{"compound": "VTiO₄", "space_group": "Cmmm", "system": "at the lattice parameters of CrVO₄", "method": "PBE", "computed Eg [eV]": 0.00}
{"compound": "GeSi₂N₄", "space_group": "Cc", "method": "GFN1-xTB (tight binding)", "computed Eg [eV]": 3.54}
{"compound": "hexagonal Ni₂P", "system": "-3.6% strain along the [0001] axis, no transverse cell relaxation", "method": "PBE", "average distance from each atom to its closest neighbor [Å]": 2.251, "shortest bond length from Ni to its first coordination sphere [Å]": 2.200, "maximum distance from Ni to its first-shell neighbors [Å]": 2.622}
{"compound": "SnHf₅N₆", "space_group": "C2/m", "system": "under biaxial strain of +2.4% in the (010) plane", "method": "vdW-DF-cx", "near-Fermi-level density of states (DOS, window half-width ≈ 0.4 eV) [states/eV per atom]": 0.283}
{"compound": "CdPbCl₄", "space_group": "P2/m", "method": "rev-vdW-DF2", "mean distance d_avg of the 3 nearest atoms from the Cl site [Å]": 2.789}
{"compound": "InSbSTe2", "system": "sheet", "method": "SevenNet-l3i5+D3(BJ) (machine-learned potential)", "remark": "without LO-TO splitting", "highest-frequency Γ mode without LO–TO splitting [1/cm]": 250}
{"compound": "NbTaO₅", "space_group": "Pmn2₁", "system": "under biaxial strain of -1.5% in the (001) plane", "method": "HSE06@PBE", "computed min. direct gap [eV]": 4.554}
{"compound": "AlGaNP", "space_group": "Pmm2", "system": "under biaxial strain of -2% in the (001) plane", "method": "r2SCAN+D3(BJ)", "E_strain [meV atom⁻¹]": 7.589, "average in-plane normal stress (+ tensile, − compressive) [GPa]": -4.102}
{"compound": "AlHgEu₂", "space_group": "Fm3̄m", "method": "PBEsol", "mean Fermi speed [10⁵ m/s]": 2.452, "maximum site-projected spin moment [μB]": 6.735}
{"compound": "SnCdSe₂", "space_group": "P4mm", "method": "rev-vdW-DF2", "near-Fermi-level density of states (DOS, window half-width ≈ 0.2 eV) [states/eV per atom]": 0.219, "mean Fermi speed [10⁵ m/s]": 4.428}
{"compound": "TaHfSe₄", "system": "sheet", "method": "r²SCAN", "WF [eV]": 4.91}
{"compound": "24R-SiC", "system": "under biaxial strain of +3.6% in the (0001) plane", "method": "MACE-MPA-0 (machine-learned potential)", "E_strain [meV atom⁻¹]": 46.01, "average in-plane normal stress (+ tensile, − compressive) [GPa]": 18.04}